Calculated properties

We ran r²SCAN+rVV10 on a surface Ru atom (bonded to 6 Al and 4 Ru, and to C of the adsorbate; 0.1 Å above the adsorbate-free surface's top heavy atom; one of 2 alike) beside intact adsorbed CH3 on clean (110) surface of RuAl (coverage 1.00 per nm²) and found that its shortest bond length Ru-Al is 2.57 Å, its longest bond length Ru-Al is 2.64 Å, its shortest bond length Ru-Ru is 2.95 Å, its longest bond length Ru-Ru is 3.03 Å and its bond length Ru-C (to the adsorbate) is 2.28 Å.